Relaxed structures from a DFT study of interstitial N at the 1/2⟨110⟩ 60° dislocation in Pt (Fm-3m)

They can include metastable forms and reference structures, such as a clean host or a free molecule. Learned potentials proposed many of the starting structures, and made any amorphous part.

The defect in the dipole's cell (NPt630), relaxed in PBEsol with the first 417 atoms held:
631
Lattice="42.2779 0 -0.6929 1.1936 27.1104 0.6847 0 0 8.3149" pbc="T T T"
Pt 24.826 0.915 -0.37
Pt 19.886 1.14 -0.294
Pt 26.504 3.087 -0.287
Pt 40.86 10.074 -0.264
Pt 42.398 12.442 -0.335
Pt 14.929 1.365 -0.198
Pt 28.166 5.28 -0.194
Pt 23.306 5.441 -0.23
Pt 25.012 7.633 -0.173
Pt 39.349 7.726 -0.17
Pt 41.211 3.319 -0.053
Pt 33.006 5.25 -0.098
Pt 37.839 5.403 -0.083
Pt 29.799 7.508 -0.136
Pt 34.577 7.553 -0.115
Pt 31.403 9.778 -0.118
Pt 26.667 9.852 -0.117
Pt 23.578 12.271 -0.046
Pt 25.168 14.496 0.01
Pt 20.491 14.74 0.061
Pt 22.11 16.962 0.119
Pt 6.497 8.136 0.16
Pt 19.104 19.406 0.208
Pt 20.867 21.591 0.25
Pt 3.283 10.302 0.276
Pt 22.611 23.738 0.27
Pt 24.325 25.874 0.278
Pt 1.832 7.935 0.397
Pt 19.376 26.111 0.375
Pt 3.902 3.552 0.641
Pt 0.425 5.613 0.55
Pt 2.385 1.282 0.67
Pt 5.384 5.79 0.67
Pt 7.409 1.505 0.841
Pt 22.359 1.022 1.047
Pt 17.409 1.259 1.143
Pt 24.053 3.176 1.091
Pt 12.444 1.446 1.191
Pt 19.124 3.394 1.151
Pt 9.064 3.68 1.159
Pt 30.59 5.237 1.244
Pt 25.738 5.352 1.16
Pt 20.866 5.542 1.173
Pt 15.929 5.752 1.247
Pt 27.405 7.556 1.227
Pt 22.625 7.728 1.214
Pt 41.734 7.829 1.162
Pt 38.498 9.97 1.181
Pt 14.135 3.605 1.255
Pt 35.419 5.313 1.308
Pt 40.266 5.507 1.277
Pt 10.762 5.854 1.346
Pt 32.19 7.507 1.269
Pt 36.963 7.631 1.253
Pt 17.899 7.949 1.26
Pt 13.284 8.148 1.343
Pt 29.034 9.793 1.27
Pt 24.306 9.941 1.27
Pt 19.616 10.17 1.302
Pt 25.925 12.167 1.324
Pt 42.171 1.156 1.377
Pt 8.763 8.133 1.436
Pt 14.958 10.408 1.369
Pt 21.236 12.392 1.36
Pt 16.558 12.638 1.411
Pt 22.828 14.614 1.423
Pt 7.009 26.345 1.436
Pt 10.299 10.499 1.458
Pt 11.866 12.784 1.473
Pt 18.149 14.861 1.467
Pt 13.451 15.044 1.499
Pt 8.742 15.061 1.545
Pt 19.773 17.083 1.526
Pt 15.062 17.283 1.539
Pt 10.327 17.362 1.539
Pt 7.154 19.589 1.536
Pt 3.893 21.74 1.505
Pt 8.726 21.892 1.52
Pt 5.439 24.047 1.453
Pt 5.625 10.413 1.583
Pt 7.17 12.741 1.56
Pt 4.032 14.919 1.631
Pt 5.595 17.263 1.58
Pt 21.477 19.298 1.577
Pt 16.719 19.502 1.596
Pt 11.931 19.631 1.558
Pt 23.322 21.483 1.603
Pt 13.566 21.857 1.617
Pt 10.327 24.161 1.561
Pt 4.186 8.041 1.68
Pt 0.937 10.184 1.742
Pt 2.468 12.557 1.679
Pt 18.426 21.693 1.653
Pt 20.14 23.853 1.695
Pt 15.229 24.049 1.711
Pt 21.849 25.993 1.715
Pt 11.971 26.372 1.709
Pt 16.908 26.219 1.792
Pt 2.878 5.714 1.933
Pt 1.406 3.435 2.005
Pt 4.893 1.414 2.082
Pt 6.46 3.672 2.175
Pt 24.826 0.915 2.402
Pt 42.398 12.442 2.437
Pt 19.886 1.14 2.478
Pt 9.943 1.492 2.474
Pt 26.504 3.087 2.484
Pt 21.594 3.28 2.498
Pt 23.306 5.441 2.541
Pt 40.859 10.074 2.507
Pt 14.929 1.365 2.573
Pt 16.637 3.508 2.587
Pt 28.166 5.28 2.577
Pt 18.411 5.65 2.59
Pt 8.079 5.824 2.644
Pt 29.799 7.508 2.636
Pt 25.012 7.633 2.599
Pt 39.349 7.726 2.602
Pt 20.252 7.835 2.617
Pt 41.211 3.319 2.719
Pt 11.615 3.668 2.662
Pt 33.006 5.25 2.674
Pt 37.839 5.403 2.688
Pt 13.394 5.828 2.683
Pt 34.577 7.553 2.657
Pt 15.576 8.061 2.684
Pt 31.403 9.778 2.654
Pt 26.667 9.852 2.654
Pt 21.955 10.049 2.667
Pt 17.285 10.295 2.717
Pt 23.578 12.271 2.726
Pt 11.017 8.177 2.773
Pt 12.629 10.482 2.798
Pt 18.898 12.518 2.77
Pt 14.214 12.732 2.826
Pt 25.168 14.496 2.782
Pt 20.491 14.74 2.833
Pt 4.534 26.236 2.789
Pt 6.497 8.136 2.932
Pt 7.97 10.47 2.898
Pt 9.519 12.784 2.899
Pt 15.803 14.967 2.87
Pt 11.096 15.078 2.904
Pt 22.11 16.962 2.891
Pt 17.423 17.193 2.923
Pt 7.96 17.331 2.938
Pt 12.695 17.344 2.923
Pt 4.767 19.512 2.939
Pt 9.541 19.634 2.925
Pt 6.312 21.83 2.886
Pt 11.142 21.902 2.95
Pt 7.883 24.131 2.87
Pt 9.486 26.403 2.935
Pt 3.283 10.302 3.048
Pt 4.817 12.664 3.001
Pt 6.387 15.004 2.968
Pt 3.231 17.173 3.01
Pt 19.104 19.406 2.98
Pt 14.325 19.58 2.967
Pt 20.867 21.591 3.021
Pt 15.994 21.783 3.035
Pt 22.611 23.738 3.042
Pt 12.779 24.121 3.044
Pt 24.325 25.874 3.05
Pt 17.681 23.958 3.103
Pt 19.376 26.111 3.147
Pt 1.832 7.935 3.169
Pt 14.443 26.308 3.173
Pt 0.425 5.613 3.322
Pt 2.385 1.282 3.441
Pt 3.902 3.552 3.412
Pt 5.385 5.79 3.442
Pt 7.409 1.505 3.613
Pt 22.359 1.022 3.818
Pt 17.409 1.259 3.915
Pt 24.053 3.176 3.863
Pt 19.124 3.394 3.923
Pt 9.064 3.68 3.931
Pt 25.738 5.352 3.931
Pt 20.866 5.543 3.944
Pt 41.734 7.829 3.933
Pt 12.444 1.446 3.963
Pt 14.135 3.605 4.027
Pt 30.59 5.237 4.016
Pt 40.266 5.507 4.048
Pt 15.929 5.752 4.018
Pt 32.19 7.507 4.04
Pt 27.405 7.556 3.998
Pt 36.963 7.631 4.025
Pt 22.625 7.728 3.986
Pt 17.9 7.949 4.032
Pt 29.034 9.793 4.042
Pt 24.306 9.941 4.042
Pt 38.498 9.97 3.953
Pt 42.171 1.156 4.149
Pt 35.419 5.313 4.079
Pt 10.763 5.854 4.118
Pt 13.284 8.148 4.114
Pt 19.616 10.17 4.074
Pt 14.958 10.408 4.14
Pt 25.925 12.167 4.095
Pt 21.236 12.392 4.132
Pt 8.763 8.133 4.208
Pt 10.299 10.499 4.23
Pt 16.558 12.638 4.183
Pt 11.866 12.784 4.245
Pt 22.828 14.614 4.195
Pt 18.149 14.861 4.239
Pt 5.439 24.047 4.225
Pt 7.009 26.345 4.208
Pt 7.17 12.741 4.331
Pt 13.451 15.044 4.271
Pt 8.742 15.061 4.316
Pt 19.773 17.083 4.298
Pt 15.062 17.283 4.311
Pt 10.327 17.362 4.311
Pt 21.477 19.298 4.349
Pt 7.153 19.589 4.308
Pt 11.931 19.631 4.33
Pt 3.893 21.74 4.277
Pt 8.726 21.892 4.292
Pt 10.327 24.161 4.332
Pt 5.625 10.413 4.355
Pt 2.468 12.557 4.45
Pt 4.032 14.919 4.403
Pt 5.595 17.263 4.352
Pt 16.719 19.502 4.367
Pt 23.322 21.483 4.375
Pt 18.426 21.693 4.425
Pt 13.566 21.857 4.389
Pt 4.186 8.041 4.452
Pt 0.937 10.184 4.514
Pt 20.14 23.853 4.467
Pt 15.229 24.049 4.482
Pt 21.849 25.992 4.487
Pt 11.971 26.372 4.48
Pt 16.908 26.219 4.564
Pt 2.878 5.714 4.705
Pt 1.406 3.435 4.777
Pt 4.894 1.414 4.854
Pt 6.46 3.672 4.947
Pt 24.826 0.915 5.174
Pt 19.886 1.14 5.25
Pt 9.943 1.492 5.246
Pt 42.398 12.442 5.208
Pt 14.929 1.365 5.345
Pt 26.504 3.087 5.256
Pt 21.594 3.28 5.27
Pt 28.166 5.28 5.349
Pt 23.306 5.441 5.313
Pt 40.859 10.074 5.279
Pt 16.638 3.508 5.359
Pt 11.615 3.668 5.433
Pt 33.006 5.25 5.445
Pt 18.412 5.65 5.362
Pt 8.079 5.824 5.416
Pt 29.799 7.508 5.408
Pt 25.012 7.633 5.37
Pt 34.577 7.553 5.428
Pt 39.349 7.726 5.373
Pt 20.252 7.835 5.389
Pt 31.403 9.778 5.425
Pt 26.667 9.852 5.426
Pt 21.955 10.049 5.439
Pt 41.211 3.319 5.491
Pt 37.839 5.403 5.46
Pt 13.394 5.828 5.455
Pt 15.576 8.061 5.456
Pt 11.017 8.177 5.545
Pt 17.285 10.295 5.489
Pt 23.578 12.271 5.498
Pt 18.898 12.518 5.542
Pt 12.629 10.482 5.569
Pt 14.214 12.732 5.597
Pt 25.168 14.495 5.554
Pt 20.491 14.74 5.604
Pt 15.803 14.967 5.641
Pt 7.883 24.131 5.642
Pt 4.534 26.236 5.56
Pt 6.497 8.136 5.703
Pt 7.97 10.47 5.67
Pt 9.519 12.784 5.67
Pt 6.387 15.004 5.739
Pt 11.096 15.078 5.675
Pt 22.11 16.962 5.663
Pt 17.423 17.193 5.695
Pt 7.96 17.331 5.71
Pt 12.695 17.344 5.695
Pt 4.767 19.512 5.711
Pt 9.541 19.634 5.697
Pt 14.325 19.58 5.739
Pt 6.312 21.83 5.658
Pt 11.142 21.902 5.722
Pt 9.486 26.403 5.706
Pt 3.283 10.302 5.819
Pt 4.817 12.664 5.772
Pt 3.231 17.173 5.782
Pt 19.104 19.406 5.751
Pt 20.867 21.591 5.793
Pt 15.994 21.783 5.807
Pt 22.61 23.738 5.813
Pt 12.779 24.121 5.815
Pt 24.325 25.874 5.822
Pt 1.832 7.935 5.94
Pt 17.68 23.958 5.875
Pt 19.376 26.111 5.919
Pt 14.443 26.308 5.944
Pt 0.425 5.613 6.093
Pt 2.385 1.282 6.213
Pt 3.902 3.552 6.184
Pt 5.385 5.79 6.213
Pt 7.409 1.505 6.384
Pt 22.359 1.022 6.59
Pt 24.053 3.176 6.634
Pt 17.409 1.259 6.687
Pt 12.444 1.446 6.735
Pt 19.124 3.394 6.695
Pt 9.064 3.68 6.702
Pt 25.738 5.352 6.703
Pt 20.866 5.543 6.716
Pt 41.734 7.829 6.705
Pt 38.498 9.97 6.725
Pt 14.135 3.605 6.798
Pt 30.59 5.237 6.788
Pt 40.266 5.507 6.82
Pt 15.929 5.752 6.79
Pt 32.19 7.507 6.812
Pt 27.405 7.556 6.77
Pt 36.963 7.631 6.797
Pt 22.625 7.728 6.758
Pt 17.9 7.949 6.803
Pt 29.034 9.793 6.814
Pt 24.306 9.941 6.814
Pt 19.616 10.17 6.846
Pt 42.171 1.156 6.921
Pt 35.419 5.313 6.851
Pt 10.762 5.854 6.889
Pt 13.284 8.148 6.886
Pt 14.958 10.408 6.912
Pt 25.925 12.167 6.867
Pt 21.236 12.392 6.904
Pt 8.763 8.133 6.98
Pt 10.299 10.499 7.002
Pt 16.558 12.638 6.954
Pt 11.866 12.784 7.017
Pt 22.828 14.614 6.966
Pt 18.149 14.861 7.011
Pt 13.451 15.044 7.042
Pt 3.893 21.74 7.048
Pt 5.439 24.047 6.996
Pt 7.009 26.345 6.979
Pt 5.625 10.413 7.126
Pt 7.17 12.741 7.103
Pt 8.742 15.061 7.088
Pt 19.773 17.083 7.07
Pt 5.595 17.263 7.123
Pt 15.062 17.283 7.083
Pt 10.327 17.362 7.083
Pt 21.477 19.298 7.12
Pt 16.719 19.502 7.139
Pt 7.153 19.589 7.08
Pt 11.931 19.631 7.101
Pt 23.322 21.483 7.147
Pt 8.726 21.892 7.063
Pt 10.327 24.161 7.104
Pt 4.186 8.041 7.224
Pt 2.468 12.557 7.222
Pt 4.032 14.919 7.174
Pt 18.426 21.693 7.196
Pt 13.566 21.857 7.16
Pt 20.14 23.853 7.239
Pt 0.937 10.184 7.286
Pt 15.229 24.049 7.254
Pt 21.849 25.992 7.259
Pt 16.908 26.219 7.336
Pt 11.971 26.372 7.252
Pt 1.406 3.435 7.549
Pt 2.878 5.714 7.477
Pt 4.893 1.414 7.625
Pt 6.46 3.672 7.718
Pt 9.943 1.492 8.018
Pt 21.594 3.28 8.042
Pt 16.637 3.508 8.131
Pt 18.411 5.65 8.134
Pt 11.615 3.668 8.205
Pt 8.079 5.824 8.187
Pt 13.393 5.828 8.227
Pt 20.252 7.835 8.16
Pt 15.576 8.061 8.227
Pt 21.955 10.049 8.211
Pt 11.017 8.177 8.317
Pt 17.285 10.295 8.261
Pt 12.629 10.482 8.341
Pt 18.898 12.518 8.314
Pt 4.533 26.236 8.332
Pt 7.97 10.47 8.442
Pt 14.214 12.732 8.369
Pt 9.519 12.784 8.442
Pt 15.803 14.967 8.413
Pt 11.096 15.078 8.447
Pt 6.312 21.83 8.429
Pt 7.883 24.131 8.414
Pt 4.817 12.664 8.544
Pt 6.387 15.004 8.511
Pt 17.423 17.193 8.467
Pt 7.96 17.331 8.482
Pt 12.695 17.344 8.467
Pt 4.767 19.512 8.483
Pt 9.541 19.634 8.468
Pt 14.325 19.58 8.511
Pt 11.142 21.902 8.493
Pt 9.485 26.403 8.478
Pt 3.231 17.173 8.554
Pt 15.994 21.783 8.578
Pt 17.68 23.958 8.647
Pt 12.779 24.121 8.587
Pt 14.443 26.308 8.716
Pt 29.759 0.776 -0.228
Pt 36.137 9.874 -0.16
Pt 37.703 12.224 -0.218
Pt 34.572 14.373 -0.152
Pt 31.408 2.982 -0.113
Pt 28.275 12.092 -0.078
Pt 32.988 12.064 -0.126
Pt 29.855 14.347 -0.059
Pt 31.421 16.608 -0.059
Pt 34.717 0.793 0.005
Pt 39.683 1.037 0.008
Pt 36.289 3.095 -0.03
Pt 26.766 16.729 0.047
Pt 28.438 18.994 0.069
Pt 30.726 21.292 0.145
Pt 23.822 19.179 0.157
Pt 25.77 21.379 0.167
Pt 27.58 23.535 0.169
Pt 29.277 25.701 0.275
Pt 32.572 23.512 0.494
Pt 34.307 25.633 0.67
Pt 39.346 25.868 0.747
Pt 37.837 23.601 0.803
Pt 42.809 23.828 0.778
Pt 36.39 21.354 0.87
Pt 41.328 21.533 0.867
Pt 27.286 0.835 1.043
Pt 41.611 14.703 1.049
Pt 39.905 19.212 0.995
Pt 40.052 12.331 1.109
Pt 38.449 16.846 1.099
Pt 28.955 3.019 1.174
Pt 35.348 12.127 1.219
Pt 36.923 14.469 1.167
Pt 35.218 19.009 1.186
Pt 32.252 0.745 1.315
Pt 33.851 3.013 1.335
Pt 33.77 9.805 1.254
Pt 30.629 12.057 1.287
Pt 32.209 14.336 1.283
Pt 33.771 16.631 1.258
Pt 37.203 0.916 1.404
Pt 38.747 3.207 1.351
Pt 27.511 14.404 1.364
Pt 29.093 16.654 1.385
Pt 30.702 18.954 1.397
Pt 2.05 26.113 1.409
Pt 24.439 16.837 1.472
Pt 26.143 19.072 1.501
Pt 28.258 21.307 1.524
Pt 2.383 19.415 1.586
Pt 30.069 23.486 1.614
Pt 25.092 23.627 1.605
Pt 26.799 25.773 1.626
Pt 0.87 17.068 1.673
Pt 33.753 21.33 1.804
Pt 31.774 25.678 1.85
Pt 35.321 23.489 2.118
Pt 36.854 25.745 2.135
Pt 41.844 25.993 2.117
Pt 40.341 23.718 2.182
Pt 42.28 19.313 2.323
Pt 38.898 21.433 2.277
Pt 40.794 16.96 2.423
Pt 39.265 14.586 2.492
Pt 37.549 19.108 2.45
Pt 29.765 0.78 2.55
Pt 36.136 9.872 2.61
Pt 32.988 12.066 2.643
Pt 37.704 12.211 2.554
Pt 34.568 14.371 2.614
Pt 36.123 16.703 2.552
Pt 31.411 2.984 2.659
Pt 36.296 3.101 2.742
Pt 28.275 12.092 2.693
Pt 29.858 14.351 2.712
Pt 31.425 16.624 2.714
Pt 32.945 18.958 2.681
Pt 34.733 0.807 2.778
Pt 39.691 1.041 2.779
Pt 26.764 16.727 2.817
Pt 28.431 18.991 2.84
Pt 2.991 23.943 2.838
Pt 23.825 19.182 2.93
Pt 31.049 21.301 2.88
Pt 1.482 21.638 2.912
Pt 25.799 21.383 2.951
Pt 27.591 23.541 2.952
Pt 1.68 14.813 3.071
Pt 29.281 25.71 3.053
Pt 32.73 23.451 3.212
Pt 34.345 25.649 3.435
Pt 42.817 23.831 3.547
Pt 39.365 25.875 3.52
Pt 36.423 21.337 3.62
Pt 41.34 21.534 3.634
Pt 37.865 23.601 3.576
Pt 27.288 0.84 3.816
Pt 41.61 14.703 3.821
Pt 39.911 19.209 3.765
Pt 28.957 3.02 3.947
Pt 40.052 12.33 3.882
Pt 36.923 14.454 3.936
Pt 38.452 16.84 3.871
Pt 35.238 18.946 3.919
Pt 33.769 9.802 4.025
Pt 35.348 12.115 3.989
Pt 33.772 16.608 4.013
Pt 32.264 0.746 4.087
Pt 33.854 3.016 4.107
Pt 38.749 3.208 4.124
Pt 30.628 12.055 4.058
Pt 32.208 14.328 4.052
Pt 27.511 14.403 4.135
Pt 37.211 0.919 4.177
Pt 29.09 16.655 4.155
Pt 24.439 16.835 4.244
Pt 30.685 18.968 4.16
Pt 2.055 26.114 4.18
Pt 26.144 19.07 4.274
Pt 28.378 21.321 4.277
Pt 0.87 17.068 4.445
Pt 2.382 19.415 4.358
Pt 30.147 23.493 4.353
Pt 25.097 23.63 4.376
Pt 26.803 25.778 4.399
Pt 33.776 21.256 4.552
Pt 31.811 25.667 4.59
Pt 35.332 23.497 4.883
Pt 36.872 25.749 4.907
Pt 41.856 25.997 4.889
Pt 38.915 21.436 5.042
Pt 40.364 23.722 4.952
Pt 42.28 19.313 5.098
Pt 40.794 16.963 5.197
Pt 37.557 19.105 5.213
Pt 29.773 0.773 5.316
Pt 37.702 12.219 5.327
Pt 39.265 14.59 5.266
Pt 36.119 16.693 5.323
Pt 31.411 2.983 5.43
Pt 36.137 9.87 5.383
Pt 32.987 12.059 5.415
Pt 34.569 14.355 5.382
Pt 32.923 18.845 5.417
Pt 36.293 3.099 5.515
Pt 28.275 12.092 5.465
Pt 29.855 14.345 5.484
Pt 31.411 16.594 5.486
Pt 34.728 0.801 5.551
Pt 39.692 1.043 5.553
Pt 26.765 16.726 5.589
Pt 28.434 18.99 5.61
Pt 30.946 21.291 5.646
Pt 2.993 23.942 5.611
Pt 23.824 19.181 5.7
Pt 25.798 21.383 5.707
Pt 1.477 21.637 5.684
Pt 27.603 23.543 5.709
Pt 1.68 14.813 5.843
Pt 29.293 25.711 5.813
Pt 32.676 23.494 5.938
Pt 34.343 25.636 6.213
N 34.654 20.791 6.297
Pt 37.897 23.633 6.346
Pt 42.816 23.83 6.321
Pt 39.375 25.883 6.294
Pt 36.491 21.407 6.418
Pt 41.329 21.534 6.412
Pt 39.899 19.215 6.542
Pt 27.291 0.833 6.586
Pt 41.61 14.704 6.592
Pt 38.448 16.855 6.645
Pt 28.956 3.019 6.717
Pt 40.052 12.331 6.653
Pt 36.92 14.475 6.716
Pt 35.209 18.937 6.703
Pt 33.77 9.801 6.798
Pt 30.628 12.054 6.831
Pt 35.348 12.12 6.763
Pt 32.209 14.321 6.826
Pt 33.765 16.582 6.792
Pt 32.251 0.742 6.857
Pt 37.191 0.905 6.949
Pt 33.849 3.012 6.879
Pt 38.743 3.204 6.896
Pt 27.51 14.403 6.907
Pt 29.089 16.656 6.93
Pt 30.707 18.959 6.943
Pt 24.44 16.836 7.015
Pt 26.144 19.07 7.043
Pt 28.268 21.309 7.039
Pt 2.055 26.113 6.953
Pt 2.383 19.416 7.129
Pt 30.1 23.492 7.114
Pt 25.094 23.628 7.144
Pt 0.871 17.068 7.217
Pt 26.803 25.775 7.168
Pt 31.786 25.665 7.372
Pt 33.227 21.378 7.471
Pt 35.214 23.437 7.685
Pt 40.346 23.716 7.732
Pt 36.824 25.716 7.678
Pt 41.846 25.993 7.663
Pt 38.879 21.439 7.826
Pt 42.278 19.312 7.867
Pt 39.267 14.593 8.035
Pt 40.794 16.963 7.967
Pt 37.541 19.113 8.011
Pt 36.106 16.744 8.098
Pt 32.965 18.887 8.236
Pt 2.99 23.941 8.383
Pt 1.473 21.637 8.456
Pt 1.68 14.813 8.614

The defect in the perfect supercell (NPt243), relaxed in PBEsol with the first 33 atoms held:
244
Lattice="21.6026 0 1.3858 12.0015 20.3671 1.3858 0 0 8.3149" pbc="T T T"
Pt 7.201 0 1.386
Pt 5.601 4.526 1.386
Pt 10.401 4.526 1.386
Pt 6.401 2.263 2.772
Pt 3.2 4.526 2.772
Pt 8.001 4.526 2.772
Pt 14.402 6.789 2.772
Pt 24.003 6.789 2.772
Pt 20.803 9.052 2.772
Pt 7.201 0 4.157
Pt 5.601 4.526 4.157
Pt 10.401 4.526 4.157
Pt 21.603 6.789 4.157
Pt 18.402 9.052 4.157
Pt 6.401 2.263 5.543
Pt 3.2 4.526 5.543
Pt 8.001 4.526 5.543
Pt 14.402 6.789 5.543
Pt 24.003 6.789 5.543
Pt 20.803 9.052 5.543
Pt 7.201 0 6.929
Pt 5.601 4.526 6.929
Pt 10.401 4.526 6.929
Pt 21.603 6.789 6.929
Pt 18.402 9.052 6.929
Pt 6.401 2.263 8.315
Pt 3.2 4.526 8.315
Pt 8.001 4.526 8.315
Pt 14.402 6.789 8.315
Pt 24.003 6.789 8.315
Pt 20.803 9.052 8.315
Pt 21.603 6.789 9.701
Pt 18.402 9.052 9.701
Pt 0.004 0.008 0.002
Pt 2.401 0.005 1.388
Pt 12.001 -0.001 1.386
Pt 16.785 0.077 1.365
Pt 4.003 2.266 1.386
Pt 8.8 2.264 1.386
Pt 13.597 2.266 1.387
Pt 18.405 2.296 1.382
Pt 15.198 4.538 1.385
Pt 7.198 6.786 1.387
Pt 12.003 6.78 1.388
Pt 16.802 6.797 1.385
Pt 8.798 9.041 1.389
Pt 13.604 9.045 1.389
Pt 10.408 11.288 1.391
Pt 15.203 11.312 1.39
Pt 12.014 13.565 1.397
Pt 13.623 15.842 1.392
Pt 30.511 15.761 2.633
Pt 25.525 15.829 2.749
Pt 0.005 0.008 2.776
Pt 4.801 0.004 2.772
Pt 9.601 0.001 2.771
Pt 14.401 0.005 2.772
Pt 19.227 0.075 2.774
Pt 1.605 2.267 2.774
Pt 11.2 2.262 2.771
Pt 15.995 2.297 2.773
Pt 20.818 2.289 2.774
Pt 12.799 4.524 2.772
Pt 17.602 4.547 2.772
Pt 22.409 4.534 2.772
Pt 4.8 6.785 2.772
Pt 9.599 6.784 2.773
Pt 19.204 6.796 2.772
Pt 6.398 9.048 2.773
Pt 11.202 9.038 2.774
Pt 25.601 9.046 2.771
Pt 16.002 9.053 2.773
Pt 7.997 11.31 2.775
Pt 12.806 11.304 2.776
Pt 17.599 11.313 2.773
Pt 22.393 11.307 2.771
Pt 27.196 11.306 2.772
Pt 9.612 13.55 2.777
Pt 14.408 13.575 2.777
Pt 19.193 13.574 2.773
Pt 23.972 13.563 2.767
Pt 28.797 13.564 2.772
Pt 11.228 15.838 2.778
Pt 16.008 15.845 2.776
Pt 20.788 15.84 2.772
Pt 12.802 18.109 2.776
Pt 17.603 18.109 2.774
Pt 22.396 18.106 2.772
Pt 27.19 18.112 2.766
Pt 32.01 18.112 2.775
Pt 2.401 0.004 4.16
Pt 12.001 -0.001 4.156
Pt 16.787 0.076 4.182
Pt 4.001 2.265 4.159
Pt 8.8 2.263 4.157
Pt 13.597 2.266 4.157
Pt 18.406 2.296 4.163
Pt 15.198 4.538 4.159
Pt 20.007 4.537 4.16
Pt 7.199 6.786 4.158
Pt 12.003 6.78 4.157
Pt 16.803 6.797 4.159
Pt 8.798 9.042 4.159
Pt 13.604 9.045 4.159
Pt 23.198 9.043 4.158
Pt 10.408 11.288 4.161
Pt 15.203 11.312 4.16
Pt 19.994 11.31 4.159
Pt 24.784 11.291 4.159
Pt 26.34 13.528 4.159
Pt 12.014 13.566 4.159
Pt 16.802 13.576 4.16
Pt 21.581 13.569 4.159
Pt 13.624 15.842 4.162
Pt 18.402 15.843 4.159
Pt 23.167 15.835 4.157
Pt 27.788 15.768 4.158
N 29.585 16.419 4.165
Pt 15.206 18.11 4.16
Pt 20.001 18.107 4.158
Pt 24.797 18.102 4.157
Pt 29.597 18.329 4.159
Pt 4.801 0.005 5.544
Pt 9.6 0.002 5.542
Pt 14.395 0.007 5.546
Pt 19.199 0.004 5.547
Pt 1.6 2.263 5.545
Pt 11.197 2.262 5.543
Pt 20.804 2.265 5.547
Pt 12.799 4.524 5.543
Pt 17.602 4.54 5.546
Pt 22.405 4.527 5.545
Pt 4.799 6.787 5.544
Pt 9.599 6.782 5.544
Pt 19.204 6.793 5.544
Pt 6.398 9.048 5.545
Pt 11.205 9.03 5.542
Pt 25.601 9.046 5.545
Pt 16.002 9.053 5.544
Pt 8.001 11.299 5.548
Pt 12.809 11.3 5.545
Pt 17.599 11.312 5.545
Pt 22.394 11.307 5.546
Pt 27.196 11.305 5.546
Pt 14.414 13.573 5.545
Pt 19.193 13.575 5.546
Pt 23.972 13.563 5.548
Pt 28.797 13.566 5.549
Pt 16.018 15.845 5.544
Pt 20.788 15.84 5.545
Pt 17.606 18.11 5.544
Pt 22.396 18.106 5.542
Pt 27.19 18.11 5.548
Pt 15.991 2.294 5.553
Pt 9.64 13.512 5.573
Pt 11.273 15.825 5.574
Pt 25.523 15.829 5.568
Pt 12.813 18.107 5.551
Pt 32.01 18.112 5.551
Pt 30.516 15.761 5.693
Pt 2.4 0.004 6.931
Pt 11.997 0 6.928
Pt 16.794 0.017 6.931
Pt 21.599 -0.002 6.933
Pt 4.001 2.265 6.929
Pt 8.799 2.264 6.929
Pt 13.593 2.267 6.929
Pt 18.401 2.271 6.93
Pt 15.196 4.542 6.929
Pt 20.005 4.528 6.93
Pt 7.198 6.786 6.93
Pt 12.003 6.78 6.93
Pt 16.803 6.796 6.929
Pt 8.799 9.036 6.931
Pt 13.604 9.045 6.931
Pt 23.202 9.049 6.93
Pt 10.418 11.264 6.934
Pt 15.204 11.311 6.932
Pt 19.998 11.311 6.931
Pt 24.8 11.312 6.931
Pt 12.037 13.551 6.936
Pt 16.803 13.576 6.932
Pt 21.588 13.572 6.932
Pt 26.397 13.578 6.931
Pt 13.65 15.839 6.935
Pt 18.399 15.843 6.93
Pt 23.166 15.839 6.938
Pt 27.997 15.837 6.932
Pt 15.213 18.111 6.933
Pt 20 18.107 6.929
Pt 24.789 18.105 6.933
Pt 29.601 18.11 6.933
Pt 4.801 0.004 8.316
Pt 9.6 0.002 8.315
Pt 14.395 0.008 8.311
Pt 19.198 0.004 8.317
Pt 1.604 2.267 8.316
Pt 11.198 2.262 8.315
Pt 15.991 2.295 8.307
Pt 20.804 2.265 8.315
Pt 12.799 4.523 8.316
Pt 17.602 4.541 8.313
Pt 22.405 4.527 8.315
Pt 4.799 6.787 8.315
Pt 9.599 6.781 8.317
Pt 19.204 6.793 8.314
Pt 6.398 9.048 8.316
Pt 11.206 9.029 8.321
Pt 16.002 9.053 8.316
Pt 25.602 9.051 8.315
Pt 8.001 11.299 8.316
Pt 12.81 11.299 8.322
Pt 17.601 11.313 8.317
Pt 22.4 11.312 8.316
Pt 27.203 11.316 8.316
Pt 9.638 13.512 8.298
Pt 14.415 13.572 8.323
Pt 19.194 13.574 8.317
Pt 23.994 13.575 8.315
Pt 28.808 13.573 8.318
Pt 11.272 15.825 8.298
Pt 16.016 15.844 8.322
Pt 20.781 15.841 8.315
Pt 25.582 15.841 8.316
Pt 30.437 15.813 8.321
Pt 12.812 18.107 8.318
Pt 17.604 18.109 8.318
Pt 22.391 18.108 8.315
Pt 27.202 18.103 8.314
Pt 32.005 18.099 8.32
Pt 20.006 4.537 9.7
Pt 23.202 9.05 9.7
Pt 19.998 11.311 9.701
Pt 24.8 11.312 9.7
Pt 16.802 13.576 9.705
Pt 21.588 13.572 9.699
Pt 26.398 13.578 9.701
Pt 18.398 15.842 9.705
Pt 23.167 15.839 9.693
Pt 27.993 15.839 9.7
Pt 15.206 18.111 9.705
Pt 19.998 18.107 9.702
Pt 24.79 18.106 9.696
Pt 29.601 18.11 9.702
